Simulation summary

Crystal; Symmetry; Method; B_0 [GPa]
RhTi4N3; No. 194; DFT-r2SCAN; 253
CaLaMo2O7; No. 15; r2SCAN+U; 168
Al17O21N3; No. 1; DFT-r2SCAN; 223
HfTi8PbSi2C6; R3m; DFT-r2SCAN; 177